DFT results

| crystal | symmetry | case | method | remark | result |
|---|---|---|---|---|---|
| PdAu2Sn4 | No. 12 | - | DFT-HSE06 | - | computed bandgap energy 0.00 eV |
| wolframite-type MgMoO4 | - | Ru(Mg) defect, 1 in 4 | DSH | - | computed electronic gap between occupied and empty levels 2.695 eV |
| titanite-type CaAlSiO4F | - | In(Si) defect, 1 in 4 | MVS | - | computed largest spacing between adjacent energy levels near the Fermi level 5.163 eV; computed electronic gap between occupied and empty levels 0.269 eV |
| TaMoN | P4/nmm | Sb substituting for Mo, 1 in 8 | AM05 | - | near-Fermi-level density of states (DOS, window half-width ≈ 0.4 eV) 0.304 states/eV per atom |
| CePt(110) surface | No. 63 | 3.6 Å film | DFT-r2SCAN | - | near-Fermi-level density of states (DOS, window half-width ≈ 0.2 eV) 1.186 states/eV per atom; DOS spin polarization near EF 30.51 %; maximum site-projected spin moment 1.010 Bohr magnetons |
| TaRuSi | No. 11 | V(Ta)^{0} defect (next to 7 Ru and 5 Si), 36-atom cell, from the pure elements | PET-MAD-S 1.6 (machine-learned potential) | - | energy of formation 3.12 eV |
| Tl4ZrTe4 | C2/m | (110) surface, 12.1 Å film | DFT (LDA) | - | ionization potential (IP) 4.70 eV |
| VRuCoGa | No. 99 | v(Ru)^{0} defect, 32-atom cell | DFT-r2SCAN | doubtful: the result may have an error that comes from the set-up or the analysis | average nearest-neighbor outward relaxation at the defect site -0.045 angstrom |
| AuTlSb | Pna21 | In substituting for Tl (site 2 of 2), 1 in 8 | r²SCAN+SOC | - | near-Fermi-level density of states (DOS, window half-width ≈ 0.4 eV) 0.280 states/eV per atom |
| KRhSe2(11-20) surface | No. 164 | 9.6 Å film | DFT-HSE06 | - | ionization potential (IP) 4.07 eV |
| TiPd2(001) surface | No. 139 | 4.3 Å film | HISS | doubtful: it includes the strain energy of another functional's geometry | E_surf 1.82 J/m² |
| Si3Ge2Sn | Cm | (010) surface, 8.0 Å film, hydrogen-capped | DFT-r2SCAN | - | computed bandgap energy 1.31 eV |
| Mo2SSeTe2 | No. 8 | nanosheet, 3 layers | PET-MAD-S 1.6+D3(BJ) (machine-learned potential) | - | energy of cleavage 0.50 J/m² |
| Ti3CuZn2 | No. 123 | - | DFT-PBEsol | - | lowest ω_opt(Γ) (< 0 if imaginary) 106.4 1/cm |
| TiMnCu4In2 | P4/mmm | Co substituting for Mn, 1 in 4 | DFT-PBEsol | - | cell length a 4.353 angstrom; lattice parameter c 6.057 angstrom; mean distance between the dopant and its 8 nearest neighbours 2.621 angstrom; change in average atomic volume -0.580 % |
| In3Ga2Al2P7 | No. 160 | V(P)^{0} defect (site 5 of 7), 42-atom cell, from the pure elements | AM05 | doubtful: it includes the strain energy of another functional's geometry | energy of formation 2.98 eV |